First-principles data

| Formula | System | Functional | Remark | log10 of the rate constant (s⁻¹) for reaction from the adsorbed state at 100 °C | log10 of the rate constant (s⁻¹) for reaction from the adsorbed state at 200 °C | log10 of the rate constant (s⁻¹) for reaction from the adsorbed state at 300 °C | log10 of the rate constant (s⁻¹) for reaction from the adsorbed state at 400 °C |
|---|---|---|---|---|---|---|---|
| α-cristobalite SiO$_2$(101) with a single-silanol surface concentration of 4.9 × 10¹⁴ cm⁻² | reaction O-H* + SiCl4 + NH3 → O-SiCl3* + NH3·HCl (first ligand exchange), in-plane supercell area of 1.63 nm² | transition-state theory on HSE06-D3(BJ)//r2SCAN+rVV10 | r2SCAN+rVV10 missed its lab check on barriers | 6.3 | 7.3 | 7.9 | 8.4 |